- Au2GeS3 [Cmc21], neutral Au vacancy, Au-rich: r²SCAN+rVV10 unrelaxed formation energy 0.67 eV
- rhombohedral gallium(II) sulfide [R-3m, #166], P atom occupying a S lattice site (PS), in the growth that favours it most: r²SCAN+rVV10 with HSE06 band edges formation energy with Fermi level in mid gap 0.81 eV
- hexagonal C2 Ga1 V3 [P6_3/mmc, #194]: DFT (r2SCAN) volume 10.8 Å³/atom
- hexagonal Mo1 P1 Zr1 (10-10) [P-62m, #189], top layer Zr, then P: DFT (r2SCAN) tensile surface stress averaged over directions 1.7 N/m
- orthorhombic Cr1 Mg5 Rh6 (0 0 1) [Immm, #71], top layer Mg2Rh2, then MgCrRh2: DFT (r2SCAN) work function 4.09 eV
- monoclinic Nb2 Ni1 S2 Se4 [C2/m, #12]: r²SCAN+rVV10 volume 21.1 Å³/atom
- monoclinic Ba5 O21 Si8 [C2/c, #15], neutral Si monovacancy (VSi), site 8f at 0.19 0.06 0.6, Si-rich: DFT (r2SCAN) formation energy 12.19 eV
- monoclinic Ba2 P1 Sb1 Zn1 (1 0 0) [P2_1/m, #11], top layer P, then Ba: r²SCAN+rVV10 outer atoms move out from slab middle (P) 0.15 Å
- C12H16CaK2N12O16 [C2/m], La on Ca's site: hybrid DFT (HSE06) (remark: further charges may be stable) transition level above valence band (+1/0) 5.49 eV, transition level below conduction band (+1/0) 0.71 eV
- elpasolite Cs2NaErCl6, O atom occupying a Cl lattice site (OCl), in the growth that favours it most: r²SCAN+rVV10 with HSE06 band edges formation energy with Fermi level in mid gap 1.30 eV
- rhombohedral Bi6 O12 Te1 [R-3, #148], O monovacancy (VO), site 18f at 0.04 0.2 0.39: r²SCAN+rVV10 with HSE06 band edges (remark: further charges may be stable) zero phonon line (hole capture at charge 0) 1.78 eV, relaxation energy (hole capture at charge 0) 0.74 eV, mean phonon energy (hole capture at charge 0) 35 meV, classical barrier to nonradiative capture (hole capture at charge 0) 0.36 eV, emission peak if radiative (hole capture at charge 0) 1.04 eV, emission width at 300 K (hole capture at charge 0) 0.49 eV
- rhombohedral S1 Se1 Zn2 [R3m, #160], S monovacancy (VS), in the growth that favours it most: r²SCAN with HSE06 band edges (remark: further charges may be stable) formation energy with Fermi level at valence band top (charge +2) -0.46 eV, formation energy with Fermi level at valence band top (charge +1) 1.24 eV, formation energy with Fermi level at valence band top (charge 0) 2.11 eV, formation energy with Fermi level at valence band top (charge -1) 4.46 eV, formation energy with Fermi level at valence band top (charge -2) 6.68 eV, formation energy with Fermi level at valence band top (charge -3) 10.23 eV